4H-SiC (P63mc), Ru on Si's site, 4H polytype, charge +1, spin 1/2, on the hexagonal site of Si, about C1 symmetry, nucleus: Si with 4 C at 1.88 to 1.91 Å, 3.11 Å from the atom with the most spin | HSE (remark: sensitive to the k-mesh; the isotropic part lacks core polarization) | weakest principal silicon-29 hyperfine coupling: -20.0 MHz | ²⁹Si principal hyperfine coupling constant (intermediate in magnitude): -20.2 MHz | silicon-29 hyperfine interaction along the principal axis of strongest coupling: -32.9 MHz